Computed values

With PBEsol+D3(BJ), we obtain for rhombohedral CdSiN2 (No. 160) an atomic volume of 11.8 Å³ per atom.
Calculations on monoclinic calcium strontium oxide (CaSrO4) (No. 12) with MACE-MPA-0+D3(BJ) (machine-learned potential) yield an atomic volume of 13.9 Å³ per atom.